{"compound": "Al2SeS", "space_group": "P3m1, no. 156", "system": "substitutional arsenic impurity at the sulfur site (site 2 of 4), 1 in 12", "method": "PBE0@PBE", "remark": "doubtful", "calculated max. energy gap near EF [eV]": 1.309, "total magnetic moment per cell [μ_B]": 1}